DFT results

| Crystal | System | Theory | Minimum adsorbate–surface H–Mo distance [Å] |
|---|---|---|---|
| MoO2(CH3C(O)CHC(CH2)O)(acac) adsorbed on Mo(111) | acac: acetylacetonate | rev-vdW-DF2 | 2.10 |